When Al₃InSe₄ (space group #8) is calculated with PBEsol+D3(BJ) (remark: doubtful: it includes the strain energy of another functional's geometry), the energy of mixing from InSe and AlSe in the P63/mmc structure is 3.903 meV/atom.